AuCu2Sn (space group Amm2) by MACE-MPA-0 (machine-learned potential) => energy of formation 0.01 eV/atom
LuHCl (space group R3̄m) by rVV10 => energy of formation -1.46 eV/atom
CoNi₂Al₂ (space group I4/mmm) by LDA (remark: doubtful: it includes the strain energy of another functional's geometry) => energy of formation -0.56 eV/atom
Zr₃MnAl₃Si₂ (space group P6̄2m) by r2SCAN+rVV10 => energy of formation -0.62 eV/atom
In₃Ga₃Al₂P₂As₆ (space group C2) by r²SCAN => energy of formation -0.47 eV/atom
Fe₅Pt₄Pd (space group P4/mmm) by HSE (remark: doubtful: it includes the strain energy of another functional's geometry) => energy of formation -0.49 eV/atom
AuCu₅ (space group Cmmm) by PET-OMat-S (machine-learned potential) => energy of formation -0.02 eV/atom
Al7P4Sb3 (space group R3) by GGA-PBEsol => energy of formation -0.34 eV/atom
La₃YLu₄O₁₂ (space group Pm) by MACE-MPA-0 (machine-learned potential) => energy of formation -3.73 eV/atom
NaPdTl2F6 (space group I4/mmm) by r2SCAN+SOC (remark: doubtful: it includes the strain energy of another functional's geometry) => energy of formation -1.95 eV/atom
LaSnO₂Br (space group Fmm2) by GGA-PBEsol => energy of formation -2.40 eV/atom
ZrTi2Fe3 (space group P4/mmm) by GGA-PBEsol => energy of formation -0.36 eV/atom